DFT results

Crystal & Symmetry & Case & Functional & Result \\
\hline
bismuth orthoniobate (BiNbO$_4$) & No. 36 & - & MACE-MPA-0+D3(BJ) (machine-learned potential) & lowest optical phonon at the zone centre (negative if imaginary) -84.41 cm⁻¹ \\
ordered AlAs$_{0.5}$P$_{0.25}$Sb$_{0.25}$ & No. 82 & - & HSE06 & lowest optical phonon at the zone centre (negative if imaginary) 99.77 cm⁻¹ \\
Pd$_5$Ti$_3$ & No. 123 & -1.6% biaxial strain in the (110) plane & r2SCAN & lowest optical phonon at the zone centre (negative if imaginary) 60.42 cm⁻¹ \\
In$_3$Au$_2$Sb & No. 160 & - & PET-OMAD-S (machine-learned potential) & lowest optical phonon at the zone centre (negative if imaginary) 22.32 cm⁻¹ \\
Hg$_2$CdSTe$_2$ & No. 21 & - & HSE06 & lowest optical phonon at the zone centre (negative if imaginary) -32.88 cm⁻¹ \\
sodium aluminum dioxide (NaAlO$_2$) & No. 92 & - & r2SCAN & lowest optical phonon at the zone centre (negative if imaginary) 60.34 cm⁻¹; mean lattice thermal conductivity at 300 K 5.075 W/(m K); lattice thermal conductivity across the c axis at 300 K 4.391 W/(m K); lattice thermal conductivity along the c axis at 300 K 6.443 W/(m K); mean lattice thermal conductivity at 300 K with a single isotope of each element 5.076 W/(m K) \\
Hf2GaN & P63/mmc & +1.5% uniaxial strain along [1-100], other dimensions held & r2SCAN & lowest optical phonon at the zone centre (negative if imaginary) 57.34 cm⁻¹ \\
ordered Cd$_{0.6}$Zn$_{0.4}$S$_{0.2}$Te$_{0.8}$ & No. 8 & -1.2% biaxial strain in the (010) plane & r2SCAN & lowest optical phonon at the zone centre (negative if imaginary) 31.98 cm⁻¹ \\